Calculated properties

Q: What does rev-vdW-DF2 give for Ni(CH3N(CH3)CH2C(CH3)O)(dmap) adsorbed on Al/Ni-terminated NiAl(110) (dmap: 1-dimethylamino-2-propoxide)?
A: The shortest Ni–Al bond length between adsorbate and surface is 2.52 angstrom, the shortest bond from adsorbate Ni to surface Ni is 2.52 angstrom, the shortest O–Al bond length between adsorbate and surface is 1.86 angstrom, the shortest C–Ni bond length between adsorbate and surface is 2.06 angstrom, the shortest N–Al bond length between adsorbate and surface is 2.21 angstrom and the maximum C-C bond length within the adsorbate is 1.54 angstrom.